Calculated properties

| Formula | System | Method | Remark | Result |
|---|---|---|---|---|
| cubic diamond (carbon) | Mg<sub>C</sub>, 300 K, defect conc. 1E20/cm3, q = +1, 3 unpaired e⁻, relaxation-time approx., excl. free-carrier scattering | r2SCAN + T-matrix and Boltzmann transport | this method missed its lab check on dopants that give free carriers; leaves out scattering by the defect's spin or reorientation | vibrational frequency below which modes carry 50% of the phonon heat flux 8.9 THz; phonon mean free path ℓ at which the normalised accumulated κ is 50% 300 nm |
| wurtzite AlN alloyed with Sr and Ti at 8.33% and 8.33% of the cation sites, respectively | cell and ions relaxed to zero stress, single Al<sub>40</sub>Sr<sub>4</sub>Ti<sub>4</sub>N<sub>48</sub> SQS cell | DFT (LDA) | the same calculation in r2SCAN+rVV10 missed its lab check | kt2 (electromechanical coupling) 8.0 % |
| an isolated pair of neutral Ga atoms | lowest electronic state found, spin-unrestricted | scalar-relativistic r2SCAN | - | net unpaired electron count at an internuclear distance of 0.25 Å 0.00; net unpaired electron count at an internuclear distance of 0.3 Å 0.00; net unpaired electron count at an internuclear distance of 0.35 Å 2; net unpaired electron count at an internuclear distance of 0.4 Å 2; net unpaired electron count at an internuclear distance of 0.45 Å 2; net unpaired electron count at an internuclear distance of 0.5 Å 0.00 |
| hexagonal molybdenum disilicide | H<sub>Si</sub> | DFT-r2SCAN | this charge state isn't settled; may be far off, from a poor partition | hydrogen Bader net charge at a total defect charge of -3 -0.31 e |
| reaction HiPr-amd* → iPr-amd* + H* on Co(0001) | HiPr-amd: N,N'-diisopropylacetamidine, iPr-amd: N,N'-diisopropylacetamidinate | r2SCAN+rVV10//rev-vdW-DF2 | the same calculation in rev-vdW-DF2 missed its lab check | activation barrier relative to the adsorbed reactant 0.52 eV; saddle-point energy with respect to the gaseous reactant -1.06 eV |
| am-InGaZnO<sub>4</sub> | O atom (bonded to 3 In and 1 Zn; 3.56 Å from the defect) at interstitial H (charge -1; as a hydroxyl; nearest metals Ga at 2.6 Å, Zn at 2.6 Å, Zn at 2.7 Å, In at 3.0 Å and Ga at 3.2 Å) | DFT-r2SCAN | such values missed their lab check; a learned potential made the glass; it may ionize in a larger cell; metals trap two of the electrons, and in HSE06 such forms are almost never as stable as charge +1; includes a lasting rearrangement of the glass | ¹⁷O C_Q -2.05 MHz; EFG asymmetry parameter η 0.76 |
| aqueous cleavage of the Hf-N bond of Hf(NH2)3-NHHf(NH2)3 (a cluster model of a nitrogen-rich nitride of Hf) by HF | 3 extra explicit H2O, [etchant] = 1 M, incoming ligand coordinates to the metal first | r2SCAN-D4/SMD//B3LYP-D4 | this method missed its lab check; includes the metal's uptake of water; the metal may hold too few waters; forms with a further bridge, which can be much lower, were left out | reactant-complex free energy at 25 °C, referenced to the free reactants -375.1 kJ mol⁻¹; ΔG<sub>TS1</sub> relative to the sum of the isolated reactants (Hf–F bond making, T = 25 °C) -370.4 kJ mol⁻¹; free energy at 25 °C of the intermediate with the bond unbroken and a new non-aqua ligand on the metal centre, relative to the isolated reactants -442.0 kJ mol⁻¹; ΔG of TS2 vs. separated reactants (Hf–N cleavage, 25 °C) -401.9 kJ mol⁻¹; Gibbs energy ΔG of the post-reactive complex relative to the reactants at infinite separation (25 °C) -410.1 kJ mol⁻¹ |
| Al(CH<sub>3</sub>CH(CH<sub>2</sub>)CH<sub>3</sub>)2Cl/Al<sub>3</sub>Ta(110) (Al-terminated) | - | rev-vdW-DF2 | this method missed its lab check on binding energies; a pose with a barely broken bond is lower; some starts fell apart, so it may be short-lived | ΔG<sub>ads</sub> (harmonic approximation, 200 °C, 10 Pa) -0.31 eV; ΔG<sub>ads</sub> (harmonic approximation, 300 °C, 10 Pa) -0.01 eV; ΔG<sub>ads</sub> (harmonic approximation, 400 °C, 10 Pa) 0.29 eV |
| dissociation of adsorbed AlHBr<sub>2</sub> into adsorbed AlBr<sub>2</sub> and an adsorbed H atom on Al-terminated γ-TiAl(110) | - | r2SCAN+rVV10//rev-vdW-DF2 | the same calculation in rev-vdW-DF2 missed its lab check; the slab's lower magnetic state isn't used | activation barrier relative to the adsorbed reactant 0.17 eV; saddle-point energy with respect to the gaseous reactant -2.15 eV |
| CH<sub>2</sub>CHC(O)CHC(ads) → CHCHC(O)CHC(ads) + H(ads) on the Ru(0001) surface | - | harmonic transition-state theory on optB88-vdW//rev-vdW-DF2 | the same calculation in rev-vdW-DF2 missed its lab check on barriers | log10 of the forward rate coefficient in s⁻¹ at 200 °C 8.6; log10 of the forward rate coefficient in s⁻¹ at 300 °C 9.4; log10 of the forward rate coefficient in s⁻¹ at 400 °C 9.9; log10 of the site-normalized backward rate constant in s⁻¹ at unit coverages, 300 °C 7.5 |
| junction of two fcc Ir(111) electrodes with 6.9 B atoms per nm² between them | from the lower lead upward, close-packed rows aligned, the leads mutually twinned | r2SCAN + Landauer transport | this method missed its lab check on sharp joins of pure metals; an idealized interface | AR 0.766 fΩ m²; mean electron reflectance 59.2 %; Landauer conductance per unit area 0.7729 ×10¹⁵ S/m² |
| bimolecular gas-phase exchange MoO<sub>2</sub>Cl<sub>2</sub> + BH<sub>3</sub> → MoH(O)<sub>2</sub>Cl + BH<sub>2</sub>Cl | - | PBE0-D3(BJ)//ωB97X-D3(BJ) | not checked against measurements | H(products) − H(reactants) at 298 K 28.2 kJ mol⁻¹ |